Calculated properties

hafnium zirconium silicide (Hf₇ZrSi₈) (space group Cm, No. 8)
functional: MS-PBEl
remark: doubtful: it includes the strain energy of another functional's geometry
alloy formation enthalpy from the Pnma parent compounds HfSi and ZrSi: 0.723 meV atom⁻¹